At the DFT (LDA) level, cubic Nb6MoPt (Pm-3, No. 200) shows a density of electronic states g(E) within roughly 0.2 eV on either side of the Fermi level of 1.060 states/eV per atom.